DFT results

orthorhombic SrCuO$_2$, substitutional Na impurity at the Sr site (Na$_{Sr}$), 1/8 substitution
functional: r²SCAN+SOC
N(E) within ~0.4 eV of E$_F$: 0.165 states/eV per atom

Pt5S3Se6Te (P3m1), neutral Se-on-S antisite (site 3 of 3), 45-atom cell
functional: r²SCAN+D3(BJ)
N(E) within ~0.4 eV of E$_F$: 0.243 states/eV per atom

Al$_4$NAs$_3$ (No. 5), neutral As vacancy (V$_{As}$) (site 1 of 2), 48-atom simulation cell
functional: BEEF-vdW
N(E) within ~0.4 eV of E$_F$: 0.083 states/eV per atom

Mg$_2$NbIn (No. 123)
functional: LDA
N(E) within ~0.4 eV of E$_F$: 0.436 states/eV per atom

A15 Mo3Si (Pm-3n)
functional: SOGGA
N(E) within ~0.4 eV of E$_F$: 0.488 states/eV per atom

Cu$_2$SnTe$_3$ (No. 8)
functional: r²SCAN
N(E) within ~0.4 eV of E$_F$: 0.173 states/eV per atom

TiNi$_3$Zn$_2$ (No. 164)
functional: WC
N(E) within ~0.4 eV of E$_F$: 0.695 states/eV per atom

Y$_4$Ir$_3$Au (No. 123)
functional: MS2
N(E) within ~0.4 eV of E$_F$: 0.451 states/eV per atom

Zr$_2$NbCN$_2$ (No. 139), neutral Nb vacancy (V$_{Nb}$), 30-atom simulation cell
functional: GGA-PBEsol
N(E) within ~0.4 eV of E$_F$: 0.236 states/eV per atom

Y$_5$Rh$_2$Ag (No. 69), substitutional Cu impurity at the Ag site (Cu$_{Ag}$), 1/4 substitution
functional: HSE12s
N(E) within ~0.4 eV of E$_F$: 0.747 states/eV per atom

InSnSb (P3m1)
functional: HSE
remark: doubtful
N(E) within ~0.4 eV of E$_F$: 0.414 states/eV per atom

Ba$_2$InReO$_6$ (No. 225), substitutional Cd impurity at the In site (Cd$_{In}$), 1/4 substitution
functional: r²SCAN
N(E) within ~0.4 eV of E$_F$: 0.295 states/eV per atom
spin polarization around the Fermi energy: 99.35 %
net spin magnetization integrated over the cell: 7 Bohr magnetons
largest local spin magnetic moment μ$_{spin}$: 1.619 Bohr magnetons

Sc$_3$Ta$_2$NbC$_6$ (No. 12)
functional: HSE
N(E) within ~0.4 eV of E$_F$: 0.107 states/eV per atom

CsRbCd$_2$Sb$_2$ (No. 99), substitutional Si impurity at the Sb site (Si$_{Sb}$) (site 1 of 2), 1/8 substitution
functional: HSE
N(E) within ~0.4 eV of E$_F$: 0.163 states/eV per atom

TiRhAs (No. 157), neutral Rh vacancy (V$_{Rh}$), 27-atom simulation cell
functional: rev-vdW-DF2
N(E) within ~0.4 eV of E$_F$: 0.788 states/eV per atom

TaMo$_2$BC (No. 26)
functional: GGA-PBEsol
N(E) within ~0.4 eV of E$_F$: 0.508 states/eV per atom
frequency of the highest optical mode at Γ in the computed cell: 599.2 cm^-1

scandium monosilicide (No. 62)
functional: LAK
N(E) within ~0.4 eV of E$_F$: 0.444 states/eV per atom

CoPd5 (R32), Cu substituting for Co, 1 in 4
functional: HSE
N(E) within ~0.4 eV of E$_F$: 0.629 states/eV per atom
spin polarization around the Fermi energy: -54.37 %
net spin magnetization integrated over the cell: 12.85 Bohr magnetons
largest local spin magnetic moment μ$_{spin}$: 2.632 Bohr magnetons

Sc$_2$Hf$_2$Ir$_3$ (No. 166), substitutional Pd impurity at the Ir site (Pd$_{Ir}$) (11-fold site), 1/21 substitution
functional: HSE
N(E) within ~0.4 eV of E$_F$: 0.258 states/eV per atom

Sr2Cu3O5 (Cmmm), C substituting for O (site 1 of 3), 20% C
functional: SCAN+rVV10
N(E) within ~0.4 eV of E$_F$: 0.271 states/eV per atom

RuIr$_2$NiAl$_4$ (No. 99), neutral antisite Ru on the Ir sublattice (Ru$_{Ir}$) (14-fold site), 32-atom simulation cell
functional: TM
N(E) within ~0.4 eV of E$_F$: 0.266 states/eV per atom

W$_2$TiMoS$_8$ (No. 156), neutral antisite W on the Ti sublattice (W$_{Ti}$), 48-atom simulation cell
functional: vdW-DF3-opt1
N(E) within ~0.4 eV of E$_F$: 0.177 states/eV per atom

Hf$_2$NbSe$_2$Te$_4$ (No. 156), neutral Te vacancy (V$_{Te}$) (site 4 of 4), 36-atom simulation cell
functional: mBEEF
N(E) within ~0.4 eV of E$_F$: 0.427 states/eV per atom

TiCo (No. 62)
functional: r²SCAN
N(E) within ~0.4 eV of E$_F$: 0.825 states/eV per atom

Ti$_5$Ga$_2$N$_3$ (No. 166), substitutional Sn impurity at the Ti site (Sn$_{Ti}$) (site 3 of 3), doped with 20% tin
functional: GGA-PBEsol
N(E) within ~0.4 eV of E$_F$: 0.389 states/eV per atom

HfTi2N3 (P-1)
functional: HSE12
N(E) within ~0.4 eV of E$_F$: 0.311 states/eV per atom

L10 CoPt (P4/mmm), Cd substituting for Co, 1 in 16
functional: r²SCAN
N(E) within ~0.4 eV of E$_F$: 0.782 states/eV per atom
spin polarization around the Fermi energy: -63.27 %
net spin magnetization integrated over the cell: 36.25 Bohr magnetons
largest local spin magnetic moment μ$_{spin}$: 2.170 Bohr magnetons

SrAuN (No. 129)
functional: rMS-RPBEl
N(E) within ~0.4 eV of E$_F$: 0.622 states/eV per atom

Zr$_2$InS$_4$ (No. 10), neutral S vacancy (V$_{S}$) (site 1 of 2), 28-atom simulation cell
functional: GGA-PBEsol
N(E) within ~0.4 eV of E$_F$: 0.392 states/eV per atom

Sr$_6$PtNi (No. 163), substitutional Pd impurity at the Pt site (Pd$_{Pt}$), 1/4 substitution
functional: r²SCAN
N(E) within ~0.4 eV of E$_F$: 0.644 states/eV per atom

γ2-Mn$_5$Al$_8$ (No. 160), substitutional Ir impurity at the Al site (Ir$_{Al}$) (next to 9 Al and 3 Mn), 1/16 substitution
functional: r²SCAN
remark: doubtful: the cells may be in different spin or electronic states, so their differences needn't come from the stated change
N(E) within ~0.4 eV of E$_F$: 0.421 states/eV per atom
spin polarization around the Fermi energy: -11.17 %
net spin magnetization integrated over the cell: 14 Bohr magnetons
largest local spin magnetic moment μ$_{spin}$: 3.531 Bohr magnetons

Sr$_2$Ag$_4$ZnAl$_3$ (No. 115)
functional: PBEsol+D3(BJ)
N(E) within ~0.4 eV of E$_F$: 0.548 states/eV per atom